Compound	Symmetry	Case	Method	Volume per atom [Å³/atom]
In2GaAs3	Imm2	+1% biaxial strain in the (001) plane	SevenNet-l3i5 (machine-learned potential)	27.9